Calculated properties

polar orthorhombic ZrO2 (space group Pca2_1) with compensating V_O on 1.56% of O sites and La on 6.25% of cation sites, the dopants filling adjacent cation planes normal to the b axis in turn (stress-free Zr30La2O63 cell, monodomain, 1 = long axis, 3 = polarization direction with fluorite as the nonpolar reference) was studied in r²SCAN+rVV10, where its frozen-ion piezoelectric constant e33 equals 0.60 C m⁻², its ion-relaxation contribution to e33 equals -2.46 C m⁻² and its frozen-ion elastic constant C33 equals 410 GPa.
Within DFT-r2SCAN, a Zn atom (bonded to 4 O; 3.19 Å from the defect) at interstitial H (charge +1; as a hydroxyl; nearest metals Zn at 2.3 Å, Zn at 2.5 Å, In at 2.6 Å, Zn at 2.9 Å and In at 2.9 Å) in amorphous ternary oxide containing indium and zinc in a mole ratio of 1 to 1 (remark: not checked against measurements; a learned potential made the glass; without the cell's charged background, about 0.2 eV higher per unit of positive charge; with the core hole its sign may differ) is found to have an initial-state ΔBE(Zn 1s) vs. the Zn mean in the defect-free film of -0.07 eV and a Zn 1s binding energy shift without final-state effects, relative to the same atom in the absence of the defect of 0.03 eV.
Within LAK on r²SCAN geometries, a Zn atom (neighbours O at 1.91, 1.95, 2.03 and 2.05 Å; H at 1.79 Å; nearest metal Ga at 3.05 Å; 1.79 Å from the defect) at interstitial H (charge 0; as H on metal; nearest metals Zn at 1.8 Å, Zn at 2.0 Å, In at 2.3 Å, Ga at 2.7 Å and Ga at 3.1 Å) in amorphous InGaZnO4 quenched at 270 K/ps (remark: a learned potential made the glass; the isotropic part lacks core polarization; this form is never the stable one in HSE06) is found to have a ⁶⁷Zn isotropic hyperfine parameter A_iso of -63.2 MHz, a ⁶⁷Zn hyperfine tensor eigenvalue closest to zero of -52.5 MHz, a ⁶⁷Zn hyperfine principal value (intermediate in magnitude) of -56.9 MHz and a principal ⁶⁷Zn HFCC (largest in magnitude) of -80.2 MHz.
Within r²SCAN+rVV10//rev-vdW-DF2, WO(OH)* + H* → WO* + H2O* on W(110) (remark: this method puts whole depositions too far uphill) is found to have a reaction energy with each species adsorbed separately of 2.29 eV.